compound  space group  system  functional  remark  result  observed
ordered In0.125Ga0.5Al0.375N  P3m1  neutral Al vacancy (VAl) (site 1 of 3), 48-atom supercell  r²SCAN  -  net magnetic moment of the simulation cell (spin only) 2.909 Bohr magnetons; highest spin moment of any atom 0.494 Bohr magnetons  -
MgCuP(10-10) slab  P-62m  film thickness 16.3 Å  GGA-PBEsol  -  electronic density of states near the Fermi level (within about 0.2 eV) 0.100 states/eV per atom  -
Zr2ZnSi  C2  substitutional Hf on the Zr site (HfZr) (next to 3 Si and 4 Zn), 1-in-14 replacement  SOGGA  doubtful: it includes the strain energy of another functional's geometry  substitutional energy 0.14 eV  -
CoSb2-type iridium pernitride  -  -  GW (G₀W₀@r2SCAN)  -  theoretical widest band gap in the vicinity of the Fermi level 0.870 eV; theoretical E_LUMO − E_HOMO 0.870 eV  -
TaRuCoAl  F-43m  substitutional Zn on the Al site (ZnAl), 1-in-8 replacement  r²SCAN  -  electronic density of states near the Fermi level (within about 0.4 eV) 0.337 states/eV per atom; spin polarization near the Fermi level 95.22 %; net magnetic moment of the simulation cell (spin only) 7 Bohr magnetons; highest spin moment of any atom 1.131 Bohr magnetons  -
ordered In0.25Ga0.75Se0.875S0.125  P3m1  neutral Se vacancy (VSe) (site 3 of 7), 48-atom supercell  HSE06+D3(BJ)  -  theoretical widest band gap in the vicinity of the Fermi level 0.986 eV; theoretical E_LUMO − E_HOMO 0.986 eV  -
WCoGe2Si2  P4/mmm  substitutional Ga on the Si site (GaSi), 25% Ga-doped  GGA-PBEsol  -  electronic density of states near the Fermi level (within about 0.4 eV) 0.286 states/eV per atom  -
dihafnium sulfide  P-3m1  substitutional W on the Hf site (WHf), 1-in-18 replacement  TM  -  electronic density of states near the Fermi level (within about 0.4 eV) 0.417 states/eV per atom  -
PtCu3Zn4  Pmma  Ga substituting for Zn (site 2 of 2), 1 in 16  r2SCAN+SOC  doubtful: it includes the strain energy of another functional's geometry  substitutional energy -0.02 eV  -
La2Cu4Zn3Ga  P-4m2  neutral Zn vacancy (VZn) (4-fold site), 30-atom supercell  r²SCAN  -  mean outward relaxation of the nearest neighbours around the defect -0.028 Å; largest displacement magnitude among host-lattice atoms 0.167 Å  -
La2FeCoCGe2(010) slab  Cm  film thickness 6.0 Å  HSE  -  theoretical bandgap 0.00 eV  -
Ba2AuIn4Ge3  P-4m2  Hg substituting for In (site 3 of 3), 25% Hg  GGA-PBEsol  -  electronic density of states near the Fermi level (within about 0.4 eV) 0.416 states/eV per atom  -
Ba3Mg6Pt3AgAu2  Fmm2  -  MACE-MPA-0 (machine-learned potential)  -  bulk elastic modulus 44 GPa  -
h-barium titanate  -  substitutional Sc on the Ti site (ScTi) (site 1 of 2), 1-in-6 replacement  r2SCAN+D3(BJ)  -  net magnetic moment of the simulation cell (spin only) 1 Bohr magnetons; highest spin moment of any atom 0.126 Bohr magnetons  -
Ti2IrPtCu2Al2  P-4m2  neutral Pt vacancy (VPt), 32-atom supercell  r²SCAN  -  mean outward relaxation of the nearest neighbours around the defect -0.070 Å; largest displacement magnitude among host-lattice atoms 0.090 Å  -
Nb5Te4  I4/m  -  HISS  -  electronic density of states near the Fermi level (within about 0.4 eV) 0.440 states/eV per atom  -
MgVN2(11-20) slab  R-3m  film thickness 4.3 Å  GGA-PBEsol  -  surface energy σ 2.36 J/m²  -
PdNiGe  P4/nmm  substitutional Pt on the Ni site (PtNi), 1-in-8 replacement  GGA-PBEsol  -  electronic density of states near the Fermi level (within about 0.4 eV) 0.228 states/eV per atom  -
Y3Au2Al3  P31m  substitutional Ni on the Au site (NiAu), 1-in-6 replacement  LDA  doubtful: it includes the strain energy of another functional's geometry  substitutional energy 0.78 eV  -
CrAl5  C2/c  substitutional Mn on the Cr site (MnCr), 1-in-6 replacement  MS-B86bl  -  electronic density of states near the Fermi level (within about 0.4 eV) 0.355 states/eV per atom; spin polarization near the Fermi level 7.59 %; net magnetic moment of the simulation cell (spin only) 4.21 Bohr magnetons; highest spin moment of any atom 1.782 Bohr magnetons  -
Pd2AgSb(110) slab  Fm-3m  film thickness 6.8 Å  HSE  doubtful: it includes the strain energy of another functional's geometry  surface energy σ 0.85 J/m²  -
CsAgTeS3  P2_1/c  substitutional Mg on the Ag site (MgAg), 1-in-4 replacement  DD-RSH-CAM  doubtful  theoretical widest band gap in the vicinity of the Fermi level 1.893 eV; net magnetic moment of the simulation cell (spin only) 1 Bohr magnetons  undoped CsAgTeS3 (β-KAgTeS3 type): band gap = 2.4 eV
Ca2SnTe3  Immm  -  MACE-MPA-0 (machine-learned potential)  -  volume per atom 33.2 Å³/atom  -
Ta2Re5  C2/m  -  r2SCAN+SOC  doubtful: it includes the strain energy of another functional's geometry  E_form -0.09 eV atom⁻¹  -